DFT results

With r2SCAN+rVV10 with HSE06 band edges, we obtain for a Sb substitutional on Sn (Sb<sub>Sn</sub>) in Mg<sub>2</sub>SnSiAs<sub>4</sub> (#82) (in the growth that favours it most) a formation energy (E<sub>F</sub> = E<sub>g</sub>/2) of 0.81 eV.
With r2SCAN+rVV10 with HSE06 band edges, we obtain for a F vacancy (V<sub>F</sub>) in PNF<sub>2</sub> (#36) (in the growth that favours it most) (remark: further charges may be stable) a formation energy (E<sub>F</sub> = E<sub>g</sub>/2) of 1.82 eV.